According to HSE06, NaCo2(SO3)2(OH)·H2O [P-1] has a sizes of the largest moments within atomic spheres (Co) of 2.64 μB.
According to HSE06, TiV$_2$O$_4$ [Fd$\bar{3}$m, No. 227] has a sizes of the largest moments within atomic spheres (V) of 2.15 μB.